{"compound": "InGaZnO4 (amorphous, low density, 4.75 g/cm³)", "system": "O atom (bonded to 1 In, 1 Ga and 1 Zn; 3.18 Å from the defect) at an O vacancy (charge 0; the missing O was bonded to 2 In and 1 Ga; nearest metals Ga at 1.6 Å, In at 1.8 Å, In at 2.4 Å, Ga at 3.4 Å and In at 3.6 Å)", "method": "HSE06 on r2SCAN geometries", "remark": "such values missed their lab check; a learned potential made the glass", "electric quadrupole coupling constant C_Q of the O-17 nucleus [MHz]": 5.19}
{"compound": "(101)-oriented alpha-cristobalite SiO2 with 4.9 Q3 Si-OH surface sites per nm²", "system": "band of the C-O stretch of CO bonded to Mo (the lower in wavenumber of 2 such; 4 modes per cell) at the reacting site after the step Mo(CO)6 → Mo(CO)5* + CO, 1.6 nm² per periodic cell", "method": "r2SCAN+rVV10", "remark": "not checked against measurements; the product may have lower forms", "surface-normal component of the infrared intensity per cell [km/mol]": 830}